Computed values

| Formula | Symmetry | System | Functional | Remark | Result |
|---|---|---|---|---|---|
| LiPt3 | Pm-3m | - | DFT (r2SCAN) | - | ⟨γ⟩_Wulff 1.70 J/m2; percentage area of the main crystallographic form in the equilibrium habit 52 %; flatness of the equilibrium crystal shape 1; degree of elongation of the equilibrium particle shape 1; Wulff shape sphericity Ψ 0.94; formation energy E_f of 5 nm NPs -0.261 eV per atom |
| CuRu₂O₆ | P321, No. 150 | - | DFT (r2SCAN) | - | G 106 GPa; elastic modulus (E) 277 GPa |
| Cs₂NdTbTe₄ | P2/c, No. 13 | - | hybrid DFT (HSE06) | 4f levels left out | calculated minimum vertical gap between the valence and conduction bands 1.94 eV; calculated band gap with SOC 1.65 eV |
| (221) beta-CoGa surface | - | - | DFT (r2SCAN) | - | surface energy σ 1.8 J/m2 |
| Fe₂Al | P3̄m1, No. 164 | - | DFT (r2SCAN) | - | K_0 155 GPa |
| Zr₇N₈ | Fmm2, No. 42 | - | DFT (r2SCAN) | - | magnetic moment 0.0 μB per atom |
| LaFe₂Ge₂ | I4/mmm, No. 139 | compare: mixture | DFT-PBEsol | - | GGA-PBEsol atomic volume 16.67 Å³ per atom; PBEsol formation enthalpy ΔH_f at 0 K -0.495 eV per atom; highest PBEsol on-site magnetic moment 0.00 μB |
| LiSn2As2 | R-3m | - | r2SCAN+rVV10 | - | ΔE_f -0.3 eV per atom |